Simulation summary

Ni diffusion by exchange with a vacancy in tantalum(III) nitride (P-62m) (substitutional on the Ta site, paired with V_Ta) was studied in RPBE on r2SCAN geometries (remark: not checked against measurements; may not be converged with the cell's size), where its impurity–vacancy binding energy (positive if attractive) equals -0.18 eV.
Ni diffusion by exchange with a vacancy in titanium monosilicide (Pnma) (on the Ti site, paired with a V_Ti, axes b < c < a) was studied in PBEsol on r2SCAN geometries (remark: not checked against measurements), where its impurity–vacancy binding energy (positive if attractive) equals 0.35 eV.
Within optB86b-vdW on r2SCAN geometries, Cu diffusion by exchange with a vacancy in IrAl (Pm-3m) (substitutional on the Ir site, paired with V_Ir) (remark: not checked against measurements; may not be converged with the cell's size) is found to have an impurity–vacancy binding energy (positive if attractive) of -0.11 eV.
K diffusion by exchange with a vacancy in platinum dialuminide (Fm-3m) (substitutional on the Al site, paired with V_Al) was studied in optB86b-vdW on r2SCAN geometries (remark: not checked against measurements; the host rearranges differently round the pair and the lone vacancy), where its impurity–vacancy binding energy (positive if attractive) equals 1.33 eV.